Simulation summary

An O atom (neighbours Ga at 1.86 Å (which has 4 O), Ga at 1.86 Å (4 O), Zn at 2.03 Å (4 O)) in amorphous InGaZnO4 of low density (4.75 g/cm³) (defect-free, quenched sample 3, 1 eV broadening, energy scale calibrated to ZnO's measured peak) was studied in r²SCAN with half a core hole (remark: such values missed their lab check; a learned potential made the glass), where its onset of the O K-edge absorption (where the cross-section reaches 0.25 Mb) equals 532.70 eV, its centroid of the O K-edge absorption (over 528 to 548 eV) equals 538.90 eV and its peak energy of the O K-edge absorption (the only peak) equals 535.9 eV.

Within r²SCAN + T-matrix and Boltzmann transport, Mn replacing In in zinc-blende InP (defect charge -1, spin moment 5 μ_B, concentration 1·10²⁰ cm⁻³, neglecting scattering by free electrons and holes) (remark: this method missed its lab check on dopants that give free carriers; the defect's scattering is probably a little low; leaves out scattering by the defect's spin or reorientation; the change in the bonds probably reaches beyond the atoms calculated) is found to have a mean phonon-defect scattering rate from the force-constant change alone (0.5 THz) of 0.015 ns⁻¹, a mean phonon-defect scattering rate from the force-constant change alone (1 THz) of 0.34 ns⁻¹, a mean phonon-defect scattering rate from the force-constant change alone (1.5 THz) of 2.6 ns⁻¹, a mean phonon-defect scattering rate from the force-constant change alone (2 THz) of 12 ns⁻¹ and a mean phonon-defect scattering rate from the force-constant change alone (3 THz) of 16 ns⁻¹.

Within ωB97M-V//ωB97X-D3(BJ), NbCl₅(CO) → NbCl₄(CO) + Cl (gas phase) (remark: not checked against measurements) is found to have a bond dissociation energy at 0 K of 2.69 eV.

CrO₂Cl₂ → CrOCl₂ + O (gas phase) was studied in B2GP-PLYP-D3(BJ)//ωB97X-D3(BJ) (remark: not checked against measurements; the double hybrid and the other functionals disagree; spin-contaminated), where its bond dissociation energy at 0 K equals 5.98 eV.

Within B2GP-PLYP-D3(BJ)//ωB97X-D3(BJ), the gas-phase ion-pair formation e⁻ + AlHFCl → AlHF⁺ + Cl⁻ + e⁻ (remark: not checked against measurements) is found to have a thermochemical threshold energy at 0 K of 9.25 eV.

Au on Si's site next to C on Si's site in diamond cubic Si [Fd-3m] (charge -1, spin 1, about C3v symmetry, nucleus: C with 3 Si at 1.92 Å and 1 Au at 2.26 Å, part of the defect, 2.26 Å from the atom with the most spin) was studied in HSE06, where its isotropic ¹³C hyperfine coupling a equals -5.41 MHz, its axial ¹³C hyperfine coupling b (A∥ = a + 2b) equals -1.33 MHz, its net spin on the atom (in its Voronoi cell) equals 0.023 electrons, its net s spin on the atom (in its PAW sphere) equals -0.001 electrons and its net p spin on the atom (in its PAW sphere) equals 0.005 electrons.

Within LC-ωPBE-D3(BJ)/SMD//B3LYP-D4, Ge-H bond cleavage in Ge(SiH₃)F₂-H (SiGe cluster model) by aqueous HF₂⁻ (associative pathway, 3 additional explicit waters, etchant concentration 1 mol/L) (remark: this method missed its lab check) is found to have a Gibbs energy of the reactant complex relative to the separated reactants (25 °C) of 17.2 kJ/mol, a Gibbs energy of the first intermediate relative to the separated reactants (adduct, 25 °C) of 15.2 kJ/mol, a Gibbs energy of the second intermediate relative to the separated reactants (adduct, 25 °C) of 64.2 kJ/mol, a Gibbs energy of the third transition state relative to the separated reactants (Ge-H breaks and H transfer, 25 °C) of 115.3 kJ/mol and a Gibbs energy of the product complex relative to the separated reactants (25 °C) of -17.1 kJ/mol.

Within RPBE//r²SCAN+rVV10, the reaction Zn* + F* + HBr(g) → ZnBr* + HF(g) at a top Zn atom (originally bonded to 4 F and 1 O) on fluorinated w-ZnO(10-10) (11.9 F/nm²) (surface unit cell of 1.34 nm²) (remark: not checked against measurements; the surface is metastable, as it has a lower form) is found to have a reaction energy of the ligand's uptake of -0.49 eV.

Within DD-r²SCAN + one-dimensional multiphonon theory with HSE06 coupling, Pd on Hf's site in monoclinic HfO2 [P21/c] (net spin 0 μB at charge 0 and 1 μB at charge -1) (remark: the host also self-traps holes; other routes probably dominate; depends on where the coupling is taken; such values missed their lab check badly, and real capture can be far faster) is found to have a direct multiphonon capture cross-section at 300 K (hole capture at charge -1) of 3.1e-21 cm².

Within B2GP-PLYP-D3(BJ)//ωB97X-D3(BJ), the gas-phase dissociative ionization e⁻ + SnHMe3 → SnHMe2 + CH3⁺ + 2 e⁻ (remark: not checked against measurements) is found to have a thermochemical threshold energy at 0 K of 12.68 eV.

Within PBEsol, RhScSi [Pnma] (DFT-r2SCAN optimised structure, b_0 < a_0 < c_0) is found to have a ballistic conductance per area (across the (001) plane) of 0.262 ×10¹⁵ S/m², a ballistic conductance per area (across the (100) plane) of 0.244 ×10¹⁵ S/m², a ballistic conductance per area (across the (010) plane) of 0.363 ×10¹⁵ S/m², a ballistic conductance per area (across the (110) plane) of 0.339 ×10¹⁵ S/m², a ballistic conductance per area (across the (101) plane) of 0.278 ×10¹⁵ S/m² and a ballistic conductance per area (across the (011) plane) of 0.356 ×10¹⁵ S/m².

Within HSE06 ΔSCF on r²SCAN geometries, a Zn atom (neighbours O at 1.88, 2.01 and 2.02 Å; H at 1.63 Å; nearest metal Zn at 2.72 Å; 1.63 Å from the defect) at an O vacancy holding one H (charge -1; as H on metal; the missing O was bonded to 1 Ga and 2 Zn; nearest metals Zn at 1.6 Å, Zn at 1.7 Å, Zn at 2.1 Å, Zn at 2.2 Å and Zn at 3.3 Å) in a-InGaZnO (In:Ga:Zn = 1:1:4) (remark: not checked against measurements; a learned potential made the glass; it may ionize in a larger cell; metals trap two of the electrons, and in HSE06 such forms are almost never as stable as charge +1; includes a lasting rearrangement of the glass; without the cell's charged background, about 0.2 eV higher per unit of positive charge) is found to have a core-level Zn 2p binding-energy shift (relative to its element's mean in the defect-free film) of 0.21 eV.

Within transition-state theory on PBEsol, a single Cu adatom at a B-type step on Cu(111) with Ti in every other edge site (remark: the same calculation in r2SCAN+rVV10 missed its lab check on barriers; the added element's arrangement is assumed; only a scale, as the barrier is under 3 kT) is found to have a rate per path of hopping on the terrace (25 °C) of 2.3e+11 s⁻¹, a rate per path of hopping on the terrace (100 °C) of 3.6e+11 s⁻¹, a rate per path of hopping on the terrace (250 °C) of 5.9e+11 s⁻¹ and a rate per path of hopping on the terrace (400 °C) of 7.8e+11 s⁻¹.

MoCl5 adsorbed on a full inhibitor layer of hexafluoroacetylacetone (enol) (bound by Hhfac → C5HO2F6* + ½ H2; 2.8 per nm²), less one molecule per cell, on pristine (100) surface of TiN (1.78 nm² surface unit cell) was studied in optB88-vdW//r²SCAN+rVV10 (remark: not checked against measurements; its electronic state is in doubt), where its molecular adsorption energy (negative if bound) equals -4.17 eV.

Within PBEsol, anatase TiO2 ((001) film at +3% biaxial strain, space group P41212) (remark: not checked against measurements) is found to have a lowest zone-center optical phonon (24-atom cell, no LO-TO splitting) of 45 cm-1 and a highest zone-center optical phonon (24-atom cell, no LO-TO splitting) of 758 cm-1.

NbH⁺ → H⁺ + Nb (gas phase) was studied in ωB97M-V//ωB97X-D3(BJ) (remark: not checked against measurements), where its dissociation energy at 0 K equals 9.19 eV.

interstitial O in amorphous In-Ga-Zn oxide (In:Ga:Zn = 3:2:1) (at a site where it rests at charge 0 as a peroxide ion, with O bonded to In at 2.11 Å, In at 2.34 Å, In at 2.56 Å, and O bonded to In at 2.17 Å, In at 2.26 Å, In at 2.31 Å) was studied in HSE06 (remark: a learned potential made the glass; not checked against measurements, and a related check on crystals missed; the RPA puts such levels lower in energy; one site in one model; includes a lasting rearrangement of the glass), where its transition level below conduction band (0/-2) equals 0.98 eV.

A freestanding nanowire (growth direction [110], diameter 0.58 nm) of MoSi₂ [I4/mmm] (9-atom Mo₃Si₆ repeat unit) was studied in r²SCAN (remark: not checked against measurements; partly reconstructed from the ideal cut), where its excess energy over the bulk crystal (0 K) equals 1.379 eV/atom and its excess energy per nominal surface area (0 K) equals 2.40 J/m².

Within ωB97M-V without VV10//ωB97X-D3(BJ), gaseous GaMe3(CO) (name: carbonyltrimethylgallium) is found to have a dipole moment of 1.20 D.

Within r²SCAN, a Zn atom (bonded to 3 O; 2.91 Å from the defect) at interstitial H (charge -1; as a hydroxyl; nearest metals Zn at 2.4 Å, Zn at 2.5 Å, Ga at 2.8 Å, Ga at 2.9 Å and Zn at 2.9 Å) in a-InGaZnO (In:Ga:Zn = 1:3:6) (remark: such values missed their lab check; a learned potential made the glass; it may ionize in a larger cell; metals trap two of the electrons, and in HSE06 such forms are almost never as stable as charge +1) is found to have a quadrupole coupling C_Q of ⁶⁷Zn of 49.7 MHz and a field-gradient asymmetry η of 0.21.

the gas-phase reaction BMe(OH)2 → BMe(OH) + OH was studied in CCSD(T)//PBE0-D3(BJ) (remark: not checked against measurements), where its bond dissociation enthalpy at 298 K equals 614.8 kJ/mol.

Within rev-vdW-DF2, the elementary step CHCN* + * → CH* + CN* on Ni(111) (remark: not checked against measurements) is found to have a reaction energy (each species adsorbed separately) of -0.26 eV.

Within r²SCAN+rVV10, the band of the C-C stretch of CH bonded to two C and Hf (mixed with the bend of CH bonded to two C and Hf; the 2nd highest in wavenumber of 4 such; 2 modes per cell) at the reacting site after the step O-H* + Hf(MeCp)2Me(OMe) → O-Hf(MeCp)2(OMe)* + CH4 on hydroxylated α-Al2O3(0001), with 15.3 bridging OH per nm² (1.4 nm² cell) (remark: the product may have lower forms) is found to have a mean length of the stretching bonds of 1.414 Å, a Cartesian force constant between the bond's two atoms (along the bond) of 29.3 eV/Å² and a share of the named motion in the band of 55 %.

Within r²SCAN + T-matrix, interstitial Si in zinc-blende AlP [F-43m] (net charge +2 e) (remark: not checked against measurements; the defect's scattering is probably a little low; a weak resonance can come from the cell's size; rough, as an atom is too loosely held to be harmonic) is found to have a resonant phonon-scattering frequency of 1.3 THz.

Within HSE06 + Boltzmann transport with a constant relaxation time, Ag₂Si₂Sr [I4/mmm] (r²SCAN geometry) (remark: the same calculation in r2SCAN missed its lab check on Hall coefficients for a constant mean free path; a component's sign depends on the scattering that is assumed) is found to have an ordinary weak-field Hall coefficient at 295 K (negative if electron-like) (field along a) of -1.00 ×10⁻¹⁰ m³/C, an ordinary weak-field Hall coefficient at 295 K (negative if electron-like) (field along c) of -0.305 ×10⁻¹⁰ m³/C and an ordinary weak-field Hall coefficient at 295 K (negative if electron-like) (averaged over directions) of -0.769 ×10⁻¹⁰ m³/C.

wurtzite Al₀.₆₇Sc₀.₃₃N alloyed with Ca and Si at 2.08% and 2.08% of the cation sites, respectively (fully relaxed Al₃₀Sc₁₆SiCaN₄₈ supercell, one special quasi-random structure) was studied in LDA, where its static permittivity perpendicular to c (at fixed strain) equals 9.92 and its static permittivity along c (at fixed strain) equals 13.81.

BaTiO₃ (perovskite, 8 f.u. cell, 1 Ga in place of Ti, 1 F in place of O) (minimum-energy configuration among those examined, no residual stress, sp. gr. Cm) was studied in HSE06 on r²SCAN+rVV10 geometries (remark: not checked against measurements), where its calculated band gap equals 3.53 eV.

Within ωB97M-V//r²SCAN+rVV10, O₂ on the Ge(100)-(2×1):H surface, one H on every dimer atom (adsorbed as the whole molecule, 0.78 per square nanometre) (remark: not checked against measurements; at best metastable, as a reacted form is lower in r2SCAN+rVV10; a bond of the surface opens) is found to have an adsorption energy (negative if bound) of -1.18 eV.

Within LDA, antipolar orthorhombic (Pbca) HfO₂ with Si on 6.25% of cation sites and uncompensated O vacancies on 1.56% of O sites (fully relaxed Hf₃₀Si₂O₆₃ supercell, one special quasi-random structure) (remark: not checked against measurements) is found to have a shortest edge of the pseudocubic cell of 4.940 Å, a middle edge of the pseudocubic cell of 4.996 Å and a longest edge of the pseudocubic cell of 5.154 Å.

the gas-phase dissociative electron attachment e⁻ + SnMe2(NH2)2 → SnMe2(NH2)⁻ + NH2 was studied in ωB97M-V//ωB97X-D3(BJ) (remark: not checked against measurements), where its thermochemical threshold energy at 0 K equals 1.59 eV.

Within HSE06, Ga/Nb co-substituted Pca2₁ ZrO₂ (Ga on 6.25% of cation sites, Nb on 6.25% of cation sites) (fully relaxed Zr₂₈Ga₂Nb₂O₆₄ supercell, one special quasi-random structure) (remark: not checked against measurements) is found to have a lattice constant a of 5.282 Å, a lattice constant b of 5.027 Å and a lattice constant c of 5.063 Å.

the appearance of Cl⁺ from gaseous SiClI under electron impact (co-products: SiI + 2 e⁻) was studied in B2GP-PLYP-D3(BJ)//ωB97X-D3(BJ) (remark: not checked against measurements), where its thermochemical threshold energy at 0 K equals 17.12 eV.